DFT results

At the r²SCAN on HSE06 geometries level, In<sub>Sn</sub>-H<sub>i</sub> in cassiterite (stannic oxide) (charge +1, spin 1/2, about C1 symmetry, nucleus: Sn with 6 O at 2.00 to 2.17 Å, 2.17 Å from the atom with the most spin) (remark: the isotropic part lacks core polarization) shows an a<sub>iso</sub>(¹¹⁹Sn) of 124 MHz and an anisotropic part (A∥ − a)/2 of the ¹¹⁹Sn hyperfine interaction of 4.22 MHz.